r2SCAN gives the tetragonal BiO$_{8}$TaTh$_{2}$(102) surface [I$\bar{4}$2m] a surface energy of 1.1 J/m^2. HSE06 gives TlAuS2 [Cmcm] a computed minimum direct band gap of 1.67 eV, a computed E$_{g}$^SOC of 1.17 eV, a theoretical density of 6.26 g/cm3 and an energy above the convex hull of competing phases of 52 meV/atom. r²SCAN+rVV10 predicts that tetragonal Na$_{4}$Se$_{4}$Sn [P$\bar{4}$2$_{1}$c] has a magnetic moment of 0.0 μ_B/atom. HSE06, as a correction to r²SCAN+rVV10 predicts that the trigonal H$_{2}$Mg$_{3}$Mo$_{2}$N$_{8}$W$_{2}$(0001) surface [P$\bar{3}$m1] has an ionisation energy (IE) of the most stable crystal face calculated with HSE06 of 1.59 eV and a depth of the HSE06 conduction band minimum below the vacuum level of 0.65 eV.